Calculated properties

monoclinic Ra3PbO4 (space group C2/m)
functional: r²SCAN
ΔHf: -2.25 eV per atom

monoclinic Ba3U2PuO9 (space group Cm)
functional: r2SCAN+U
ΔHf: -3.43 eV per atom